Computed values

Formula  Space group  System  Functional  Remark  Result
scission of the Si-N bond of Si(NHSiH3)3-NH2 (a Si3N4 model cluster) by NH2O⁻ in aqueous solution  -  microsolvated by 3 extra waters, 1 mol/L etchant, associative route  r²SCAN-D4/SMD//B3LYP-D4  this method missed its lab check; a lower path may exist; ωB97M-V's Si-N barriers are far below those from measured etch rates  ΔG‡(25 °C, largest rise from reactants or any earlier minimum) 63.2 kJ/mol; log10 of the reaction rate per bond in 1/s from the Eyring equation at 25 °C with 1 M etchant 1.7
C  Fd-3m  in uniaxial strain normal to (111), lateral lattice held  DFT (r2SCAN)  -  relative change in volume ΔV/V0 under 13.5% tensile strain 13.5 %; relative change in volume ΔV/V0 under 14.2% tensile strain 14.2 %; relative change in volume ΔV/V0 under 15% tensile strain 15.0 %
saturated AlN(10-10) with one Al–NH2 bond per topmost Al and one N–H bond per topmost N  -  band of the torsion of CH3 bonded to N (mixed with the torsion of CH3 bonded to C; one mode per cell) at the reacting site after the step N-H* + Hf(NEtMe)4 → N-Hf(NEtMe)3* + HNEtMe, supercell cross-section 0.9 nm²  r²SCAN+rVV10  noisy force constants; the product may have lower forms; less sure, as it couples to atoms that were held  relative contribution of the named vibration to the band 44 %
quartz (SiO2)  P3221, No. 154  Fe interstitial defect, M_tot = 4 μ_B at q = 0, M_tot = 3 μ_B at q = -1  HISS  the carrier changes its orbital on the way; one vibration describes it poorly; such barriers missed their lab check, and real ones can be far lower  Marcus activation energy for electron capture by the defect in charge state 0 0.01 eV
clean Si(001)-(2×1) apart from the reaction site  -  reaction Br* + H* → HBr(g) (recombinative desorption) at neighbouring atoms of two dimers in one row (Ge-Br and Ge-H), periodic surface cell, 2.36 nm²  HSE06-D3(BJ)//r²SCAN+rVV10  not checked against measurements; a state with two lone dangling bonds may have a lower, spin-polarized form  energy of reaction to the separated products 2.00 eV
perovskite BaTiO3 supercell of 8 formula units with 1 Ba removed and 2 H added interstitially  -  minimum-energy configuration among those examined, symmetry P1, at zero applied stress  r²SCAN+rVV10  not checked against measurements  calculated band gap Eg 2.58 eV
gas-phase reaction Hf(MeCp)F3 → Hf(MeCp)F2 + F  -  -  a collision-limit estimate on ωB97M(2)//PBE0-D3(BJ)  not checked against measurements  log10 of an upper bound on the high-pressure rate constant in s⁻¹ at 200 °C -54.2; log10 of an upper bound on the high-pressure rate constant in s⁻¹ at 300 °C -41.8; log10 of an upper bound on the high-pressure rate constant in s⁻¹ at 400 °C -33.1
unsupported (110) nanosheet comprising 6 cationic layers of t-ZrO2 (P42/nmc)  -  Miller indices referred to a 3.6 × 3.6 × 5.2 Å cell, under +3% biaxial strain, clean surfaces, symmetry-constrained  one-shot HSE06 on r²SCAN+rVV10 orbitals and geometries  this method missed its lab check; keeps its phase only while its symmetry is held; the k-mesh can miss a band edge  ionisation energy from the bulk band edge (mean of both faces) 8.55 eV
diamond-cubic Ge  Fd-3m  vacancy of Ge next to a vacancy of Ge, at the measured lattice, charge -2, spin 1, about C2h symmetry, nucleus: Ge with 3 Ge at 2.49 to 2.51 Å, 3.35 Å from the atom with the most spin, mean of 2 alike  DD-PBE0 on HSE06 geometries  the ground state is unsure; probably depends on the cell's size  spin density integrated over the atom's Voronoi cell 0.074 electrons
amorphous In-Ga-Zn oxide (In:Ga:Zn = 1:3:6)  -  O atom (bonded to 1 In, 1 Ga and 2 Zn at 1.86 to 2.44 Å), defect-free, quenched sample 3  r²SCAN with semicore states  such values missed their lab check; a learned potential made the glass  ¹⁷O quadrupole coupling C_Q (eQV_zz/h) -2.12 MHz
Al8Mo3  C2/m  0.2 at.% excess Mo, cell with β = 101°  PBEsol + transition-state theory with r²SCAN vibrations  the same calculation in r2SCAN missed its lab check on diffusion in compounds; a lower path may exist  activation energy for net-transport (non-tracer) diffusion of whole formula units along the a axis at 300 °C 2.84 eV; log10 of the mass-transport (not tracer) diffusion coefficient of whole formula units in cm²/s at 100 °C along the a axis -41.0; log10 of the mass-transport (not tracer) diffusion coefficient of whole formula units in cm²/s at 300 °C along the a axis -27.6; log10 of the mass-transport (not tracer) diffusion coefficient of whole formula units in cm²/s at 400 °C along the a axis -23.9
splitting of chemisorbed SiI2 into adsorbed SiI and an iodine adatom on Si-terminated MoSi2(112) with the tetragonal structure  -  -  optB88-vdW//rev-vdW-DF2  not checked against measurements; a pose with a barely broken bond is lower; the surface itself rearranges  reaction energy relative to isolated adsorbed species, without coadsorbate interactions -0.26 eV